monoclinic HfO2, La dopant on a Hf site complexed with interstitial Cu (La_{Hf}–Cu_{i}), in its lowest form at each charge; HSE06 hybrid DFT (remark: not checked against measurements); ΔE^f (q = +2, E_F = E_v, hydrostatic, ΔV/V_0 = -1.5%) 413 meV; ΔE^f (q = +2, E_F = E_v, hydrostatic, ΔV/V_0 = +1.5%) -454 meV; change in defect formation energy at -2% biaxial strain in the (001) plane for charge state +2, with the Fermi level at the VBM 702 meV; change in defect formation energy at +2% biaxial strain in the (001) plane for charge state +2, with the Fermi level at the VBM -790 meV; ΔE_f (q = +2, E_F = E_VBM) at -1% strain under uniaxial stress along [100] 144 meV; ΔE_f (q = +2, E_F = E_VBM) at +1% strain under uniaxial stress along [100] -162 meV